With optB88-vdW//r2SCAN+rVV10, we obtain for aniline adsorbed on amorphous SiO2 with 4.1 F per nm² (1.45 nm² cell) (remark: not checked against measurements; one patch of a glass that a learned potential made; the slab has a lower form) a molecular ΔE_ads (negative for binding) of -0.88 eV.